DFT results

1. isolated slab with 6 metal-atom layers built from bulk ferroelectric Pca21 HfO2 in the (001) orientation, 2 H2O added per 26 Å² cell on each of the two surfaces, polar c axis, (+) and (−) faces those of the as-cut slab: r2SCAN+rVV10 (remark: not checked against measurements; the film left that phase as it relaxed, and what it became depends on the search; sensitive to the arrangement of H; the k-mesh can miss a band edge) ionization potential of the positively poled surface 4.89 eV, ionization energy of the negative polar surface 5.34 eV